[DFT (LDA)] SnS-type GeS monolayer, uncharged 180° domain wall, at +2% strain along the armchair axis with the other axis held, started between two rows, two walls per 6 cells (remark: not checked against measurements; the wall may be at a saddle, and functionals differ widely): DW energy E_DW (negative if the striped state is preferred) = 71.68 meV/Å, polar displacement ratio u_max/u_0 (peak between walls over uniform layer) = 0.92
[DFT (LDA)] an uncharged 180° domain wall in an SnS-type monolayer of SnGeSe2 (Ge and Se above, Sn and Se below), started on a row with a lower metal, two walls per 10 cells (remark: not checked against measurements; the wall may be at a saddle, and functionals differ widely): DW energy E_DW (negative if the striped state is preferred) = 28.48 meV/Å, w_DW from the steepest inter-row gradient = 6.9 Å, polar displacement ratio u_max/u_0 (peak between walls over uniform layer) = 0.98
[DFT (LDA)] NbOI₂-type NbOCl₂ monolayer, uncharged 180° domain wall, at +4% strain along the metal-oxygen chain axis with the other axis held, started within a pair of chains, two walls per 2 cells (remark: not checked against measurements; the wall may be at a saddle, and functionals differ widely): DW energy E_DW (negative if the striped state is preferred) = 1.56 meV/Å, polar displacement ratio u_max/u_0 (peak between walls over uniform layer) = 0.99
[r2SCAN+rVV10] an uncharged 180° domain wall in an NbOI2-type monolayer of NbOClBr (Cl and Br on alternate bridges, with the metals paired across Cl), started within a pair of chains, two walls per 2 cells (remark: not checked against measurements; the wall may be at a saddle, and functionals differ widely): DW energy E_DW (negative if the striped state is preferred) = 1.18 meV/Å, polar displacement ratio u_max/u_0 (peak between walls over uniform layer) = 0.95
[DFT (LDA)] uncharged 180° domain wall in a CuInP2S6-type monolayer of CuGaP2S6, started between two rows of mobile ions, two walls per 2 cells (remark: not checked against measurements; the wall may be at a saddle, and functionals differ widely): DW energy E_DW (negative if the striped state is preferred) = -6.99 meV/Å, polar displacement ratio u_max/u_0 (peak between walls over uniform layer) = 1.01